Calculated properties

An O atom (bonded to 2 In, 1 Ga and 1 Zn at 1.92 to 2.44 Å) in low-density amorphous structure of InGaZnO₄ at 4.75 grams per cubic centimetre (quenched structure 5, no defects) was studied in LAK on r²SCAN geometries (remark: such values missed their lab check; a learned potential made the glass), where its ¹⁷O quadrupole coupling constant (C_Q) equals -2.27 MHz.